| compound | symmetry | system | functional | remark | result |
|---|---|---|---|---|---|
| Ca3AgIn2(110) surface | No. 123 | 10.5 Å thin film | rev-vdW-DF2 | doubtful | density of states within about 0.2 eV of the Fermi level 0.510 states/eV per atom |
| In2Al4P5Sb | No. 156 | neutral indium interstitial (In_i), cell size N_atoms = 36 | HSE06 | doubtful | net spin moment of the cell 0.500 μB; largest spin moment on one atom 0.009 μB |
| NaBa2Ta3O9 | P-3m1 | neutral B interstitial, 30-atom cell, from the pure elements | r2SCAN+rVV10 | doubtful: it includes the strain energy of another functional's geometry | formation energy 3.86 eV |
| elpasolite Rb2NaNiF6 | - | platinum substitutional on nickel (Pt_Ni), 1 out of 4 | r²SCAN | doubtful: two programs disagree under PBEsol | lattice constant a 8.417 Å; change in volume per atom 1.759 % |